When the (10-12) surface of α-HgS [P3121] is calculated with r2SCAN, the surface energy per unit area is 0.2 J m⁻².
We ran r2SCAN on the (210) face of Sn₂ZrSe₄ [Pbam] and found that its surface energy per unit area is 0.1 J m⁻².